Calculated properties

Q: What does r2SCAN give for Pb substituting for In (site 2 of 8) in In8N5As3 (P3m1) (1 in 24)?
A: The lattice parameter a is 3.819 angstrom, the lattice parameter c is 25.34 angstrom, the average bond length at the dopant site (3 nearest neighbors) is 2.486 angstrom and the ΔV/V (per-atom volumes) is 1.461 %.

Q: What does r2SCAN give for a neutral In-on-Sb antisite defect (site 2 of 4) in InGa4PSb4 (R3m) (30-atom cell, from the pure elements)?
A: The defect formation enthalpy ΔHf is 1.43 eV.

Task: estimate the r2SCAN result for Pt2PdGe4(11-20) (R-3m) (9.9 Å film).
Answer: DOS near EF (about ±0.2 eV) 0.393 states/eV per atom

Task: estimate the PBEsol result for Sc4RhCo2Zn (R-3m).
Answer: DOS near EF (about ±0.4 eV) 0.584 states/eV per atom and highest spin moment of any atom 0.000 μ_B

Task: estimate the HSE06+D3 result for an isolated sheet of PoHgSe2 (C2/m) (1 layer).
Answer: E_vac − E_VBM 5.87 eV

Q: What does LDA give for N substituting for O (site 6 of 8) in SnO2 (P1) (6.25% N)?
A: The M_tot per cell is 1 μ_B.

Q: What does PET-MAD-S 1.6 (machine-learned potential) give for Nb2V3Al (R-3m)?
A: The bulk modulus B0 is 142 GPa.

Q: What does PBEsol give for the (001) surface of AlNbO4 (P2/c) (4.9 Å film)?
A: The calculated bandgap is 2.55 eV.

Q: What does r2SCAN+D3(BJ) give for Ag2RhCl6 (R-3)?
A: The formation enthalpy is -0.73 eV/atom.

Q: What does PET-OMAD-S (machine-learned potential) give for LaIrPdGa2 (P4/nmm) (remark: doubtful: it relaxed to a cell whose proportions differ from the given one's by over 8%)?
A: The lowest Γ-point phonon frequency excluding acoustic modes (imaginary reported as negative) is 43.14 cm⁻¹.

Task: estimate the SevenNet-0+D3(BJ) (machine-learned potential) result for an isolated sheet of BiInSb2Te6 (Pm) (1 layer).
Answer: formation enthalpy -0.13 eV/atom

Q: What does HISS give for TiV7 (R-3m)?
A: The DOS near EF (about ±0.4 eV) is 1.209 states/eV per atom.

Q: What does HSE06 give for a neutral missing Ga atom (site 4 of 4) in Ga3As2Sb (R3) (24-atom cell) (remark: doubtful: the moment doesn't fit the electron count, so bands are partly filled on this k-mesh)?
A: The calculated HOMO-LUMO gap is 0.000 eV, the M_tot per cell is 0.786 μ_B and the highest spin moment of any atom is 0.127 μ_B.

Task: estimate the r2SCAN+D3(BJ)-ATM result for Sr3Al2SnGe(100) (Imm2) (6.5 Å film).
Answer: surface energy σ 0.99 J/m²

Task: estimate the PBEsol result for CsTiTe2 (C2/c) (remark: doubtful: the gap is so narrow that the bands may be inverted).
Answer: me* 1.61 m0

Q: What does HSE06 give for Li2SiSe3 (Cmc2_1)?
A: The calculated bandgap is 3.24 eV.

Task: estimate the LDA result for a neutral missing Bi atom in Y5Bi4S (I4/m) (30-atom cell, from the pure elements) (remark: doubtful: it includes the strain energy of another functional's geometry).
Answer: defect formation enthalpy ΔHf 3.43 eV

Q: What does revTPSS give for LiMgBN2(100) (I-4m2) (11.3 Å film)?
A: The E_vac − E_VBM is 4.76 eV.

Task: estimate the LDA result for CaY2HfP4 (P2/m).
Answer: DOS near EF (about ±0.4 eV) 0.169 states/eV per atom

Task: estimate the r2SCAN result for Si substituting for Ge (next to 3 Pd) in La2PdCuGe2 (P-6m2) (25% Si).
Answer: lattice parameter a 4.285 angstrom, lattice parameter c 8.503 angstrom, average bond length at the dopant site (3 nearest neighbors) 2.474 angstrom and ΔV/V (per-atom volumes) -0.660 %

Task: estimate the PET-OMat-S (machine-learned potential) result for Sc2MnGe2 (P4/mbm) (remark: not the ground state).
Answer: elastic tensor component C44 82.00 GPa, polycrystalline Poisson's ratio ν (Hill average) 0.192, vL (polycrystal) 5.571 km/s, transverse sound velocity vt of the polycrystalline aggregate 3.441 km/s and ΘD (elastic) 434.4 K

Task: estimate the r2SCAN result for Cl substituting for P (6-fold site) in WP2 (C2/m) (1 in 24).
Answer: ΔE_sub 2.38 eV

Task: estimate the PBEsol result for Sc4CP2 (Pbam) (remark: without LO-TO splitting).
Answer: ω_max(Γ) 587 cm⁻¹

Task: estimate the r2SCAN result for Au substituting for Pd (next to 1 In, 6 Pd and 7 Ti) in Ti2Pd3In (P-3m1) (1 in 18).
Answer: DOS near EF (about ±0.4 eV) 0.838 states/eV per atom